Computed values

1. S diffusion along the coincidence interface of Cu(111) with Ta-terminated trigonal Ta2N(0001), 13:9 lattice match, 13.9° rotation, strains of -1.2% and -1.2% in Ta2N: RPBE (remark: the same calculation in r2SCAN missed its lab check; an idealized interface) migration energy of the S–vacancy pair on Cu sites along [-101] 1.39 eV, migration energy of the S–vacancy pair on Cu sites along [1-21] 1.39 eV